DFT results

an optimally tuned hybrid (PBE-based, with a spin-orbit correction) run on K2SnTe3 [Cmce] finished: calculated excess of the least direct gap over the band gap, by the optimally tuned hybrid = 0.00 eV
an optimally tuned hybrid (PBE-based, with a spin-orbit correction) run on PbHg2F6 [Cmce, orthorhombic] finished: calculated excess of the least direct gap over the band gap, by the optimally tuned hybrid = 0.00 eV
an optimally tuned hybrid (PBE-based) run on KCN [C2/m] finished: calculated excess of the least direct gap over the band gap, by the optimally tuned hybrid = 0.23 eV, tuned share of exact exchange at short range = 38.5 %, spread of the Wannier function that it's tuned on = 4.75 Å²
an optimally tuned hybrid (PBE-based) run on CaF2 [Fddd, orthorhombic] finished: calculated excess of the least direct gap over the band gap, by the optimally tuned hybrid = 0.00 eV, tuned share of exact exchange at short range = 44.0 %, spread of the Wannier function that it's tuned on = 0.63 Å²
an optimally tuned hybrid (PBE-based, with a spin-orbit correction) run on ordered Ga0.75Al0.25N [Pmn21, orthorhombic] finished: calculated excess of the least direct gap over the band gap, by the optimally tuned hybrid = 0.00 eV
an optimally tuned hybrid (PBE-based, with a spin-orbit correction) run on LiTaO3 [Pnma] finished: calculated excess of the least direct gap over the band gap, by the optimally tuned hybrid = 0.00 eV